DFT results

PBE gives VW$_{2}$Si$_{6}$ in Immm, No. 71 (remark: doubtful: it includes the strain energy of another functional's geometry) a formation energy of -0.33 eV/atom.

LDA gives Y$_{2}$ScGaAlN$_{5}$ in Cm, No. 8 (remark: doubtful: it includes the strain energy of another functional's geometry) a formation energy of -1.49 eV/atom.